First-principles data

HSE06 gives a (100)-oriented surface of TiRh5 (Cmmm, #65) (7.6 Å film) (remark: doubtful: it includes the strain energy of another functional's geometry) a surface energy per unit area of 2.7 J m-2. PBEsol predicts that the (001) surface of Rh8Ni (I4/mmm) (7.5 Å film) has a surface energy per unit area of 2.8 J m-2. HSE06 predicts that the (100) surface of LaCu2P2 (P4/nmm) (8.4 Å film) (remark: doubtful: it includes the strain energy of another functional's geometry) has a surface energy per unit area of 0.8 J m-2. PBEsol gives a (100)-oriented surface of Pu (Fddd, #70) (9.6 Å film) a surface energy per unit area of 2.6 J m-2. HSE06 gives a (100)-oriented surface of AgCu7 (I4/mmm, #139) (5.5 Å film) (remark: doubtful: it includes the strain energy of another functional's geometry) a surface energy per unit area of 1.3 J m-2. r2SCAN predicts that the (110) surface of BeCN2 (I-42d) (8.1 Å film) has a surface energy per unit area of 0.3 J m-2. PET-OMat-S (machine-learned potential) predicts that a (100)-oriented surface of V7Cr (I4/mmm, #139) (6.2 Å film) has a surface energy per unit area of 2.5 J m-2. HSE06 predicts that a (110)-oriented surface of Ca2AuGa (Fm-3m, #225) (5.1 Å film) (remark: doubtful: it includes the strain energy of another functional's geometry) has a surface energy per unit area of 0.6 J m-2. r2SCAN gives a (11-20)-oriented surface of HgAsP (R3m, #160) (7.0 Å film) a surface energy per unit area of 0.4 J m-2. PBEsol predicts that a (11-20)-oriented surface of InBP2 (P3m1, #156) (3.6 Å film) has a surface energy per unit area of 0.2 J m-2. MS1 gives a (001)-oriented surface of CrPd4 (I4/m, #87) (3.9 Å film) (remark: not the ground state; doubtful: it includes the strain energy of another functional's geometry) a surface energy per unit area of 1.8 J m-2. HISS predicts that a (100)-oriented surface of ZrMn2B2 (I4/mmm, #139) (8.4 Å film) (remark: doubtful: it includes the strain energy of another functional's geometry) has a surface energy per unit area of 1.8 J m-2. HISS predicts that a (010)-oriented surface of NbW4Mo (Cmm2, #35) (13.4 Å film) (remark: doubtful: it includes the strain energy of another functional's geometry) has a surface energy per unit area of 3.7 J m-2. r2SCAN predicts that the (110) surface of RuRhZnSn (F-43m) (8.7 Å film) has a surface energy per unit area of 1.7 J m-2. r2SCAN predicts that a (100)-oriented surface of CaYIr2Ga (Imm2, #44) (10.1 Å film) has a surface energy per unit area of 1.3 J m-2. vdW-DF-cx predicts that a (11-20)-oriented surface of CoCu2Al3 (P3m1, #156) (6.8 Å film) (remark: doubtful: it includes the strain energy of another functional's geometry) has a surface energy per unit area of 1.8 J m-2.